Within GGA-PBEsol, Bi₂ScNaO₆ in No. 146 (-3% biaxial strain in the (0001) plane) (remark: doubtful) is found to have a mean electronic relative permittivity of 6.430 and a long-wavelength refractive index (mean over directions) of 2.536. Within GGA-PBEsol, HgCdS₂ in No. 5 (remark: doubtful) is found to have a mean electronic relative permittivity of 9.584 and a long-wavelength refractive index (mean over directions) of 3.096. Within GGA-PBEsol, PtPd₂Cs₂Se₄ in No. 69 (remark: doubtful) is found to have a mean electronic relative permittivity of 7.262 and a long-wavelength refractive index (mean over directions) of 2.695. Within r²SCAN, Cs5NaH4F2 in Cmmm is found to have a mean electronic relative permittivity of 2.637 and a long-wavelength refractive index (mean over directions) of 1.624. Within GGA-PBEsol, TaLa₂NaS₆ in No. 146 is found to have a mean electronic relative permittivity of 7.805, a long-wavelength refractive index (mean over directions) of 2.794 and a birefringence (extraordinary less ordinary index) of 0.021. Within GGA-PBEsol, Bi₂Mg₃CaN₆ in No. 1 (remark: doubtful) is found to have a mean electronic relative permittivity of 7.660 and a long-wavelength refractive index (mean over directions) of 2.768. Within r2SCAN+D3(BJ)-ATM, LuSc3N2O3 in Cm is found to have a mean electronic relative permittivity of 5.393 and a long-wavelength refractive index (mean over directions) of 2.322. AlAuO₂ in No. 33 was studied in GGA-PBEsol (remark: doubtful), where its mean electronic relative permittivity equals 4.767 and its long-wavelength refractive index (mean over directions) equals 2.183.